Rb3SbF6 (space group R3), +2% biaxial strain in the (0001) plane, other dimensions held | PBEsol (remark: doubtful) | hole effective mass mh* harmonically averaged over directions: 5.814 m_e